Computed values

The (010) surface of LiWSbO6 (Pbcn) (ending in 2 O over Li) was studied in DFT (r2SCAN), where its surface relaxation Δz of the outer O atoms (relative to the slab center, outward positive) equals 0.00 Å.
Within DFT (r2SCAN), the (201) surface of pyrite-type SiAs2 (Pa-3) (ending in As over As and 2 Si) is found to have a surface relaxation Δz of the outer As atoms (relative to the slab center, outward positive) of -0.05 Å.
Within DFT (r2SCAN), the (001) monoclinic Sc<sub>6</sub>S<sub>5</sub> surface (C2/m, monoclinic) (outermost layer half a plane of S, subsurface 3 Sc) is found to have a surface relaxation Δz of the outer S atoms (relative to the slab center, outward positive) of 0.02 Å.
the (100) tetragonal SrCuSeF surface (P4/nmm, tetragonal) (outermost layer SrCuSeF, subsurface SrCuSeF) was studied in DFT (r2SCAN), where its surface relaxation Δz of the outer Sr atoms (relative to the slab center, outward positive) equals -0.14 Å, its surface relaxation Δz of the outer Cu atoms (relative to the slab center, outward positive) equals -0.59 Å, its surface relaxation Δz of the outer Se atoms (relative to the slab center, outward positive) equals 0.16 Å and its surface relaxation Δz of the outer F atoms (relative to the slab center, outward positive) equals 0.18 Å.
Within r2SCAN+rVV10, the (001) monoclinic Ag<sub>2</sub>In<sub>2</sub>Te<sub>3</sub>S surface (C2, monoclinic) (outermost layer half a plane of Te, subsurface Ag) is found to have a surface relaxation Δz of the outer Te atoms (relative to the slab center, outward positive) of 0.19 Å.
the (100) cubic WAl<sub>12</sub> surface (Im-3, cubic) (outermost layer 4 Al, subsurface WAl<sub>4</sub>) was studied in DFT (r2SCAN), where its surface relaxation Δz of the outer Al atoms (relative to the slab center, outward positive) equals -0.21 Å.
Within DFT (r2SCAN), the (100) cubic PdIn surface (Pm-3m, cubic) (outermost layer half a plane of In, subsurface Pd) is found to have a surface relaxation Δz of the outer In atoms (relative to the slab center, outward positive) of -0.18 Å.
The (100) surface of Zn3Sn2O7 (Cmc21) (ending in ZnO over O) was studied in DFT (r2SCAN), where its surface relaxation Δz of the outer Zn atoms (relative to the slab center, outward positive) equals -0.21 Å and its surface relaxation Δz of the outer O atoms (relative to the slab center, outward positive) equals -0.03 Å.
Within DFT (r2SCAN), the (101) tetragonal Ru<sub>2</sub>Al<sub>3</sub> surface (I4/mmm, tetragonal) (outermost layer half a plane of Al, subsurface Al and Ru) is found to have a surface relaxation Δz of the outer Al atoms (relative to the slab center, outward positive) of -0.32 Å.
the (110) D03 Ta<sub>3</sub>W surface (outermost layer Ta<sub>3</sub>W, subsurface Ta<sub>3</sub>W) was studied in DFT (r2SCAN), where its surface relaxation Δz of the outer Ta atoms (relative to the slab center, outward positive) equals -0.06 Å and its surface relaxation Δz of the outer W atoms (relative to the slab center, outward positive) equals -0.17 Å.
the (10-1) monoclinic Bi<sub>3</sub>SbTe<sub>6</sub> surface (P2<sub>1</sub>/m, monoclinic) (outermost layer Te, subsurface Bi) was studied in r2SCAN+rVV10, where its surface relaxation Δz of the outer Te atoms (relative to the slab center, outward positive) equals 0.05 Å.
the (110) tetragonal BaCu<sub>9</sub>Ge<sub>4</sub> surface (I4/mcm, tetragonal) (outermost layer half a plane of Ba, subsurface CuGe) was studied in DFT (r2SCAN), where its surface relaxation Δz of the outer Ba atoms (relative to the slab center, outward positive) equals 0.04 Å.
Within DFT (r2SCAN), the (001) orthorhombic TbZn<sub>3</sub> surface (Pnma, orthorhombic) (outermost layer Tb, subsurface Zn) is found to have a surface relaxation Δz of the outer Tb atoms (relative to the slab center, outward positive) of -0.06 Å.
Within DFT (r2SCAN), the (101) α-Co<sub>3</sub>Sn<sub>2</sub> surface (outermost layer Sn, subsurface Co<sub>2</sub>Sn) is found to have a surface relaxation Δz of the outer Sn atoms (relative to the slab center, outward positive) of 0.03 Å.
The (010) surface plane of ruarsite (RuAsS) (P2<sub>1</sub>/c, monoclinic) (outermost layer AsS, subsurface 2 Ru) was studied in DFT (r2SCAN), where its surface relaxation Δz of the outer S atoms (relative to the slab center, outward positive) equals 0.00 Å and its surface relaxation Δz of the outer As atoms (relative to the slab center, outward positive) equals -0.01 Å.
the (100) monoclinic C<sub>2</sub>H<sub>3</sub>KS<sub>3</sub> surface (P2<sub>1</sub>/c, monoclinic) (outermost layer H, subsurface 2 H, C and 2 S) was studied in r2SCAN+rVV10, where its surface relaxation Δz of the outer H atoms (relative to the slab center, outward positive) equals -0.02 Å.